First-principles data

Q: What does DFT (r2SCAN) give for Zn2Zr7HfMg2 (space group I4mm, #107) (under uniaxial strain of +3% in the [001] direction, other dimensions fixed)?
A: The density of states N(E) averaged over approximately E_F ± 0.4 eV is 0.806 states/eV per atom, the strain energy is 5.232 meV atom⁻¹ and the uniaxial stress σ (positive in tension) is 2.369 GPa.

Task: estimate the DFT (PBEsol) result for Ti3W6Al2Ta (space group Imm2, #44).
Answer: density of states N(E) averaged over approximately E_F ± 0.4 eV 0.812 states/eV per atom, shear modulus (VRH average) 75.37 GPa, Young's modulus E in the Hill approximation 201.1 GPa, highest zone-center phonon frequency of the computed cell 340.2 1/cm, alloy formation enthalpy from the Imm2 parent compounds TaW2Ti and AlW2Ti 17.99 meV atom⁻¹ and ν_VRH 0.334

Q: What does DFT (PBEsol) give for Ta4CuAg3Al4 (space group P2/m)?
A: The density of states N(E) averaged over approximately E_F ± 0.4 eV is 0.561 states/eV per atom, the shear modulus (VRH average) is 95.86 GPa, the Young's modulus E in the Hill approximation is 242.7 GPa, the highest zone-center phonon frequency of the computed cell is 484.3 1/cm, the alloy formation enthalpy from the Imma parent compounds TaCuAl and TaAgAl is 5.232 meV atom⁻¹ and the ν_VRH is 0.266.

Task: estimate the DFT (LDA) result for MoZrTe4 (space group Pmmn, #59).
Answer: density of states N(E) averaged over approximately E_F ± 0.4 eV 0.752 states/eV per atom

Task: estimate the DFT (PBEsol) result for Al2GaInB2Sb6 (space group Cm, #8).
Answer: density of states N(E) averaged over approximately E_F ± 0.4 eV 0.096 states/eV per atom, shear modulus (VRH average) 31.24 GPa, Young's modulus E in the Hill approximation 79.60 GPa, highest zone-center phonon frequency of the computed cell 535.9 1/cm, alloy formation enthalpy from the P3m1 parent compounds InAlBSb3 and GaAlBSb3 4.298 meV atom⁻¹ and ν_VRH 0.274

Task: estimate the DFT (PBEsol) result for Si3Sb4 (space group P63/m, #176) (remark: doubtful).
Answer: density of states N(E) averaged over approximately E_F ± 0.4 eV 0.335 states/eV per atom

Task: estimate the hybrid DFT (HSE06) result for MoIrPt8 (space group P4/m).
Answer: density of states N(E) averaged over approximately E_F ± 0.4 eV 0.643 states/eV per atom and alloy formation enthalpy from the I4/m parent compounds IrPt4 and MoPt4 -41.09 meV atom⁻¹

Q: What does hybrid DFT (HSE06) give for InGa2NSbAs (space group Cm, #8)?
A: The density of states N(E) averaged over approximately E_F ± 0.4 eV is 0.028 states/eV per atom and the alloy formation enthalpy from the Imm2 parent compounds Ga2InNSb2 and Ga2InNAs2 is 16.93 meV atom⁻¹.

Task: estimate the r2SCAN+D3(BJ) result for Pt3TeSe5 (space group R3, #146).
Answer: density of states N(E) averaged over approximately E_F ± 0.4 eV 0.245 states/eV per atom, highest zone-center phonon frequency of the computed cell 217.5 1/cm and alloy formation enthalpy from the P-3m1 parent compounds PtSe2 and PtTe2 10.66 meV atom⁻¹

Task: estimate the DFT (r2SCAN) result for HfSi2GeS8 (space group Cmm2, #35).
Answer: density of states N(E) averaged over approximately E_F ± 0.4 eV 0.143 states/eV per atom

Q: What does DFT (PBEsol) give for Si3As4 (space group Fd-3m, #227)?
A: The density of states N(E) averaged over approximately E_F ± 0.4 eV is 0.437 states/eV per atom.

Q: What does DFT (PBEsol) give for Ga3Ni3Co3Zr2Hf (space group Imm2, #44)?
A: The density of states N(E) averaged over approximately E_F ± 0.4 eV is 0.831 states/eV per atom, the spin polarization around the Fermi energy is -2.85 %, the largest on-site spin moment is 0.232 Bohr magnetons and the alloy formation enthalpy from the F-43m parent compounds HfCoNiGa and ZrCoNiGa is 0.122 meV atom⁻¹.

Task: estimate the hybrid DFT (HSE06) result for Pt5La (space group Cmmm, #65).
Answer: density of states N(E) averaged over approximately E_F ± 0.4 eV 0.524 states/eV per atom

Task: estimate the DFT (r2SCAN) result for Ta2MoN3 (space group P-62c).
Answer: density of states N(E) averaged over approximately E_F ± 0.4 eV 0.362 states/eV per atom

Task: estimate the DFT (r2SCAN) result for VTi5CN5 (space group P3m1, #156).
Answer: density of states N(E) averaged over approximately E_F ± 0.4 eV 0.432 states/eV per atom

Q: What does DFT (PBEsol) give for Cu10InSn (space group C2/m)?
A: The density of states N(E) averaged over approximately E_F ± 0.4 eV is 0.286 states/eV per atom.